We ran optB86b-vdW on a bilayer of H-MoSTe (S-Mo-Te from the bottom) on H-MoSTe (Te-Mo-S from the bottom) sliding from AbA BcB to AbA CaC stacking (anion positions in capital letters, lowest atomic plane first) (remark: not checked against measurements; sensitive to the choice of valence shells) and found that its EDW (shear wall, FK model) is 0.937 eV/nm, its tensile-type domain boundary energy (Frenkel-Kontorova) is 1.493 eV/nm and its tensile domain-wall width w from the Frenkel-Kontorova (FK) model is 5.81 nm.

We ran optB86b-vdW on a bilayer of WSiGeN4 (N-Ge-N-W-N-Si-N from the bottom) on WSiGeN4 (N-Si-N-W-N-Ge-N from the bottom) sliding from AbBcBbA BcCaCcB to AbBcBbA CaAbAaC stacking (anion positions in capital letters, lowest atomic plane first) (remark: not checked against measurements) and found that its EDW (shear wall, FK model) is 1.559 eV/nm, its tensile-type domain boundary energy (Frenkel-Kontorova) is 2.617 eV/nm and its tensile domain-wall width w from the Frenkel-Kontorova (FK) model is 11.62 nm.

We ran rev-vdW-DF2 on bilayer WSSe along the AbA BcB → AbA CaC sliding path (bottom layer Se-W-S, top layer S-W-Se, read upward) (under +2% biaxial strain, stacking listed bottom to top, anions in uppercase) (remark: not checked against measurements; sensitive to the choice of valence shells) and found that its EDW (shear wall, FK model) is 0.957 eV/nm, its tensile-type domain boundary energy (Frenkel-Kontorova) is 1.512 eV/nm and its tensile domain-wall width w from the Frenkel-Kontorova (FK) model is 5.92 nm.

We ran rev-vdW-DF2 on bilayer MoSSe along the AbA BcB → AbA CaC sliding path (bottom layer S-Mo-Se, top layer Se-Mo-S, read upward) (under +4% biaxial strain, stacking listed bottom to top, anions in uppercase) (remark: not checked against measurements; sensitive to the choice of valence shells) and found that its EDW (shear wall, FK model) is 0.845 eV/nm, its tensile-type domain boundary energy (Frenkel-Kontorova) is 1.367 eV/nm and its tensile domain-wall width w from the Frenkel-Kontorova (FK) model is 5.38 nm.